DFT results

At the r2SCAN meta-GGA level, beta-cristobalite SiO2 (I-42d) (remark: doubtful: it includes the strain energy of another functional's geometry) shows a total-energy difference E − E_P3121 of 5.06 meV per atom.
According to DFT (PBE), BeF2 (beryllium fluoride) (P6222, hexagonal) (remark: doubtful: it includes the strain energy of another functional's geometry) has a total-energy difference E − E_P3121 of 31.32 meV per atom.